[r2SCAN meta-GGA] strontium gadolinium tantalate (space group C2/m, monoclinic): avg. Bader charge (Sr) = 1.62 e, avg. Bader charge (Gd) = 2.12 e, avg. Bader charge (Ta) = 3.01 e, avg. Bader charge (O) = -1.40 e
[r2SCAN+U] K3Fe5(PO4)6 (space group C2/c): Curie–Weiss temperature = -154 K
[r2SCAN meta-GGA] Ba2Ag3Ga5 (space group Ibam, orthorhombic): electric field gradient V_zz at Ba = 2.12 ×10²¹ V/m², quadrupole asymmetry parameter for barium = 0.57, magnitude of C_Q(Ba) = 12.1 MHz, highest zero-field quadrupole resonance frequency of the Ba nuclei = 6.36 MHz
[r2SCAN+rVV10] Na2Li2TiSe4 (space group I-42m, tetragonal): E_hull = 45 meV atom⁻¹, energy of cohesion = 3.69 eV atom⁻¹, density = 2.88 g/cm3
[r2SCAN meta-GGA] In5Se (space group C2/m): electric field gradient V_zz at Se = -7.19 ×10²¹ V/m², quadrupole asymmetry parameter for selenium = 0.45
[r2SCAN+rVV10] C18H10Cl8CuF4N2S2 (space group P-1, triclinic): hydrostatic pressure coefficient of the energy gap = -13.4 meV/GPa, theoretical change in band gap per unit volumetric strain = 0.17 eV, theoretical logarithmic volume derivative of the minimum direct bandgap = 0.00 eV, bulk modulus = 12.3 GPa
[r2SCAN meta-GGA] Rh3PbH (space group Pm-3m, cubic): enthalpy of formation = -0.08 eV atom⁻¹
[r2SCAN meta-GGA] Ba2Pd4Sn3 (space group Cmce): DOS(E_F) (with SOC) = 0.55 per eV per atom
[r2SCAN meta-GGA] Li5NbO5 (space group C2/c, monoclinic): energy offset between the first and second valence bands = 0.00 eV
[r2SCAN+rVV10] Rb2TiI4F2 (space group C2/m, monoclinic): enthalpy of formation = -1.99 eV atom⁻¹
[r2SCAN meta-GGA] VNi2Cu (space group P4/mmm): reflectance at 450 nm = 63 %, reflectance at 550 nm = 59 %, reflectance at 633 nm = 61 %, reflectance at 650 nm = 61 %
[r2SCAN shifted to the HSE06 gap] Nd2Cu(SO4)2(TeO3)2 (space group P-1, triclinic): n (λ = 589 nm, E at 35° to c) = 1.73, RI at 589 nm (vibration direction 59° from b) = 1.80, refractive index at 589 nm for light polarized at 14° to a = 1.82
[r2SCAN meta-GGA] Rh5Sn (space group C2/m, monoclinic): V/N = 14.7 A^3/atom
[HSE06 hybrid DFT] cesium hexachlorouranate(IV) (space group P-3m1, trigonal): theoretical lowest direct bandgap = 3.28 eV
[r2SCAN meta-GGA] ordered Na0.5Li1.5Ge (space group Pnma, orthorhombic): single-crystal elastic constant C44 = 31.4 GPa, single-crystal elastic constant C55 = 16.6 GPa, single-crystal elastic constant C66 = 17.4 GPa
[r2SCAN+rVV10] CrB6H16 (space group P-1, triclinic): μ_0M_s = 0.25 T
[r2SCAN meta-GGA] Sc6GeTe3Se2 (space group C2/m, monoclinic): ratio of absorption cross-section to particle volume for a small sphere suspended in water at wavelengths of 400 to 700 nm = 15 μm²/μm³, ratio of absorption cross-section to particle volume for a small sphere suspended in water at wavelengths of 700 to 1350 nm = 13 μm²/μm³
[r2SCAN+U] Pb2ZnCoO6 (space group R3): Co 3d electron count per atom (filled states) = 7.2, DOS-weighted average of E − E_F over occupied Co 3d states = -2.45 eV, O 2p electron count per atom (filled states) = 5.0, DOS-weighted average of E − E_F over occupied O 2p states = -2.95 eV
[HSE06 hybrid DFT] Au3VSe4 (space group P-43m, cubic): theoretical VBM–CBM gap = 1.39 eV
[r2SCAN meta-GGA] ordered ScSe0.8S0.2 (space group I4/m, tetragonal): resistivity–mean free path product along the worst axis = 35.4 ×10⁻¹⁶ Ω m²
[r2SCAN meta-GGA] Y2Pt4AgGa3 (space group P-4m2, tetragonal): bare conduction-electron plasma energy E_p = 4.23 eV, lowest bare plasma energy over all polarisations = 3.95 eV, first (lowest) plasmon energy = 13.54 eV, localized surface plasmon resonance quality factor −ε_1/ε_2 at 633 nm = 0.47, fraction of incident sunlight absorbed by an opaque specimen = 38 %, daylight transmission at 10 nm thickness = 38 %
[r2SCAN meta-GGA] BaRu4Si4 (space group P42/n, tetragonal): mean atoms-in-molecules (AIM) basin volume for Ba = 23.9 Å^3, mean atoms-in-molecules (AIM) basin volume for Ru = 19.1 Å^3, mean atoms-in-molecules (AIM) basin volume for Si = 13.3 Å^3
[r2SCAN meta-GGA] Na4SeO5 (space group I4): effective mass of electrons = 0.59 m₀
[r2SCAN meta-GGA] GdRuO3 (space group Pnma, orthorhombic): E_hull = 65 meV atom⁻¹, energy of cohesion = 6.15 eV atom⁻¹, density = 8.69 g/cm3